compound, symmetry, case, functional, remark, result
IGZO, "P2/m, #10", "(V_{In} + H_{i}) complex, Ga and Zn ordered in rows, charge -1, spin 1/2, on the In site with 6 O at a mean 2.19 Å, about Cs symmetry, nucleus: H with 1 O at 0.97 Å, part of the defect, 3.57 Å from the atom with the most spin", DD-PBE0 on HSE06 geometries, -, isotropic ¹H hyperfine coupling a 0.01 MHz; axial ¹H hyperfine coupling b (A∥ = a + 2b) 1.74 MHz; net spin on the atom (in its Voronoi cell) 0.000 electrons
4H-silicon carbide, -, "(P_{C} + H_{i}) complex, 4H polytype, charge +1, spin 1/2, on the hexagonal site of C, about Cs symmetry, nucleus: H with 1 P at 1.72 Å and 1 Si at 1.95 Å, part of the defect and with the most spin", r2SCAN on HSE06 geometries, this charge is never the stable one, isotropic ¹H hyperfine coupling a 810 MHz; axial ¹H hyperfine coupling b (A∥ = a + 2b) 2.35 MHz; net spin on the atom (in its Voronoi cell) 0.364 electrons
m-zirconium oxide, -, "(V_{O} + H_{i}) complex, charge -2, spin 1/2, on the O site with 4 Zr at a mean 2.21 Å, about C1 symmetry, nucleus: H with 2 Zr at 1.98 to 2.07 Å and 1 O at 2.27 Å, part of the defect, 3.49 Å from the atom with the most spin", HSE06, -, isotropic ¹H hyperfine coupling a 3.89 MHz; axial ¹H hyperfine coupling b (A∥ = a + 2b) 1.79 MHz; net spin on the atom (in its Voronoi cell) 0.018 electrons; net s spin on the atom (in its PAW sphere) 0.001 electrons
rutile titania, "P4_2/mnm, #136", "(H_{i} + H_{i}) complex, charge 0, spin 1, about C1 symmetry, nucleus: H with 1 O at 0.98 Å and 1 Ti at 2.38 Å, part of the defect, 4.92 Å from the atom with the most spin", DD-PBE0 on HSE06 geometries, -, isotropic ¹H hyperfine coupling a 0.00 MHz; axial ¹H hyperfine coupling b (A∥ = a + 2b) 1.10 MHz; net spin on the atom (in its Voronoi cell) 0.001 electrons
silicon, -, "(Fe_{i} + H_{i}) complex, charge +1, spin 1, about Cs symmetry, nucleus: H with 2 Si at 1.64 to 1.72 Å, part of the defect, 3.09 Å from the atom with the most spin", PBEsol on HSE06 geometries, -, isotropic ¹H hyperfine coupling a -27.1 MHz; axial ¹H hyperfine coupling b (A∥ = a + 2b) 2.06 MHz; net spin on the atom (in its Voronoi cell) -0.025 electrons
sinoite (disilicon dinitride oxide), -, "(N_{O} + H_{i}) complex, charge +1, spin 1/2, about Cs symmetry, nucleus: H with 1 N at 1.03 Å, part of the defect, 1.03 Å from the atom with the most spin", r2SCAN on HSE06 geometries, -, isotropic ¹H hyperfine coupling a -34.1 MHz; axial ¹H hyperfine coupling b (A∥ = a + 2b) 17.6 MHz; net spin on the atom (in its Voronoi cell) 0.020 electrons
alpha-quartz SiO2, P3221, "interstitial H next to interstitial O, charge 0, spin 1/2, about C1 symmetry, nucleus: H with 1 O at 0.98 Å, part of the defect, 0.98 Å from the atom with the most spin", PBEsol on HSE06 geometries, -, isotropic ¹H hyperfine coupling a -39.4 MHz; axial ¹H hyperfine coupling b (A∥ = a + 2b) 31.0 MHz; net spin on the atom (in its Voronoi cell) 0.015 electrons
aluminum nitride, -, "(C_{N} + H_{i}) complex, charge +1, spin 1/2, about Cs symmetry, nucleus: H with 1 C at 1.10 Å, part of the defect, 1.1 Å from the atom with the most spin", HSE06, -, isotropic ¹H hyperfine coupling a -36.9 MHz; axial ¹H hyperfine coupling b (A∥ = a + 2b) -15.2 MHz; net spin on the atom (in its Voronoi cell) 0.057 electrons; net s spin on the atom (in its PAW sphere) -0.009 electrons; net p spin on the atom (in its PAW sphere) 0.006 electrons
beta-silicon nitride, -, "(V_{N} + H_{i}) complex, charge -3, spin 1/2, on the N site with 3 Si at a mean 1.74 Å, about Cs symmetry, nucleus: H with 1 Si at 1.57 Å, part of the defect, 1.57 Å from the atom with the most spin", HSE06, -, isotropic ¹H hyperfine coupling a -11.9 MHz; axial ¹H hyperfine coupling b (A∥ = a + 2b) 3.35 MHz; net spin on the atom (in its Voronoi cell) 0.015 electrons; net s spin on the atom (in its PAW sphere) -0.003 electrons
hexagonal boron nitride, -, "(V_{B} + H_{i}) complex, at the measured lattice, charge 0, spin 1, about C2v symmetry, nucleus: H with 1 N at 1.02 Å, part of the defect, 1.96 Å from the atom with the most spin", DD-PBE0 on HSE06 geometries, -, isotropic ¹H hyperfine coupling a -8.49 MHz; axial ¹H hyperfine coupling b (A∥ = a + 2b) 9.92 MHz; net spin on the atom (in its Voronoi cell) 0.089 electrons
cubic diamond (carbon), -, "(V_{C} + H_{i}) complex, charge -1, spin 1, about C3v symmetry, nucleus: H with 1 C at 1.07 Å, part of the defect, 1.95 Å from the atom with the most spin", HSE06, -, isotropic ¹H hyperfine coupling a 0.90 MHz; axial ¹H hyperfine coupling b (A∥ = a + 2b) -0.68 MHz; net spin on the atom (in its Voronoi cell) 0.093 electrons; net p spin on the atom (in its PAW sphere) 0.002 electrons
zinc-blende GaAs, F-43m, "vacancy of As next to interstitial H, charge +1, spin 1/2, about Cs symmetry, nucleus: H with 1 Ga at 1.60 Å, part of the defect, 2.79 Å from the atom with the most spin", PBEsol on HSE06 geometries, this charge is never the stable one, isotropic ¹H hyperfine coupling a 26.8 MHz; axial ¹H hyperfine coupling b (A∥ = a + 2b) 4.33 MHz; net spin on the atom (in its Voronoi cell) 0.089 electrons